Na₂PbHfSe₄ [#10] by GGA-PBEsol -> hole mass (harmonic mean over directions) 0.371 m_e, shear modulus (Hill average) 23.98 GPa, Young's modulus (Hill average) 59.93 GPa, Poisson's ratio (Hill average) 0.250, longitudinal speed of sound in a polycrystal 3.397 km/s
KLaSn2O6 [I-42m], +2% biaxial strain in the (001) plane, other dimensions held by r²SCAN (remark: doubtful) -> hole mass (harmonic mean over directions) 1.466 m_e
Pb₂Te₃ [#1] by GGA-PBEsol -> hole mass (harmonic mean over directions) 0.227 m_e
ordered Ag₂GeS₂Te₀.₅Se₀.₅ [#8], (001) biaxial strain, ε∥ = +2%, ε⊥ = 0 by AM05 -> hole mass (harmonic mean over directions) 0.188 m_e
Cd₃Be₅Te₈ [#160] by r²SCAN -> hole mass (harmonic mean over directions) 0.412 m_e
AsNO [I212121], on the lattice of PNO by r²SCAN+D3(BJ) -> hole mass (harmonic mean over directions) 1.727 m_e
BN [#42] by r²SCAN+rVV10 -> hole mass (harmonic mean over directions) 0.929 m_e
AgAuZnSiS₄ [#82], (001)-plane biaxial strain: +1% by GGA-PBEsol (remark: doubtful) -> hole mass (harmonic mean over directions) 0.337 m_e
Ag2ZnSnSe2Te2 [C2] by mBJ -> hole mass (harmonic mean over directions) 0.276 m_e
Y₃GaO₆ [#36], (001)-plane biaxial strain: -1% by GGA-PBEsol (remark: doubtful) -> hole mass (harmonic mean over directions) 2.020 m_e
CsLuCl₂Br₂ [#160], at 1 gigapascals by r²SCAN+rVV10 -> hole mass (harmonic mean over directions) 2.236 m_e
Ca2HfO4 [I4/mmm] by GGA-PBEsol -> hole mass (harmonic mean over directions) 1.401 m_e
Ga₇P₃As₄ [#160] by BLYP -> hole mass (harmonic mean over directions) 0.145 m_e
C14H8N2 [P21], at 3 GPa by r²SCAN+rVV10 (remark: doubtful: this method may have relaxed the cell to another structure than the given one) -> hole mass (harmonic mean over directions) 1.790 m_e
rock-salt SrO [Fm-3m], +3% biaxial strain in the (110) plane by optB86b-vdW -> hole mass (harmonic mean over directions) 0.904 m_e
C₁₈H₁₆N₄O₂ [#2], at 4 gigapascals by rVV10 (remark: doubtful) -> hole mass (harmonic mean over directions) 4.614 m_e
K2PdF3Cl [Amm2] by GGA-PBEsol (remark: doubtful) -> hole mass (harmonic mean over directions) 1.703 m_e
Ga₂HfO₅ [#63] by revTPSS (remark: doubtful) -> hole mass (harmonic mean over directions) 1.352 m_e
CCl₃F₃Si [#12], uniaxial strain ε = +1.6% along [100] by r²SCAN+D3(BJ) (remark: doubtful) -> hole mass (harmonic mean over directions) 2.722 m_e
Sr₂SeI₂ [#164] by MVS -> hole mass (harmonic mean over directions) 0.772 m_e, median energy of the optical transitions 7.696 eV
Ga₂AlP₃ [#8] by WC -> hole mass (harmonic mean over directions) 0.310 m_e
Sr₃Pb₂O₇ [#139] by GGA-PBEsol (remark: doubtful: two programs disagree under PBEsol) -> hole mass (harmonic mean over directions) 1.033 m_e
C12H12S4 [P21/c], at 3 GPa by r²SCAN+D3(BJ) -> hole mass (harmonic mean over directions) 0.658 m_e
Pb₂TiSnO₆ [#25] by mTASK -> hole mass (harmonic mean over directions) 0.652 m_e